cubic NbNiGe (F4̄3m) by DFT-HSE06 (remark: doubtful: it includes the strain energy of another functional's geometry) => E_form -0.34 eV atom⁻¹
tetragonal Be₂LiGaSe₄ (I4̄2m) by DFT-PBEsol => B0 60 GPa
PtNi5 (P4/mmm) by BLYP+SOC => density of states N(E) averaged over approximately EF ± 0.2 eV 1.641 states/eV per atom, largest local magnetic moment (spin contribution) 0.640 Bohr magnetons, max. abs. orbital moment on a single atom 0.060 Bohr magnetons
AlZn2SbSO5 (P1) by DFT-PBEsol => volume per atom 11.8 Å3/atom